{"formula": "a free-standing (100) film of 7 cation layers cut from polar orthorhombic (Pmn21) HfO2", "case": "indexed on a 3.4 × 5.1 × 3.8 Å cell, bare", "xc": "r²SCAN+rVV10", "remark": "not checked against measurements; it may have no barrier to the lower form; only metastable", "mean bond length of surface oxygen with 2 cation neighbours [Å]": 2.01, "mean QTAIM charge of surface O with 2 nearest-neighbour cations [e]": -1.29, "mean bond length of surface oxygen with 3 cation neighbours [Å]": 2.14, "mean QTAIM charge of surface O with 3 nearest-neighbour cations [e]": -1.33}
{"formula": "Pbcn Hf0.5Zr0.5O2 (111) slab in vacuum (5 cation layers)", "case": "indexed with a = 4.9 Å, b = 5.7 Å, c = 5.2 Å, alternating Hf/Zr layers, no adsorbates", "xc": "r²SCAN+rVV10", "remark": "not checked against measurements; it may have no barrier to the lower form; only metastable", "average bond length of 2-fold coordinated O at the surface with the higher vacuum level [Å]": 1.98, "mean net atomic charge from Bader analysis for oxygen bonded to 2 cations at the surface with the higher vacuum energy level [e]": -1.26, "average bond length of 3-fold coordinated O at the surface with the higher vacuum level [Å]": 2.13, "mean net atomic charge from Bader analysis for oxygen bonded to 3 cations at the surface with the higher vacuum energy level [e]": -1.36}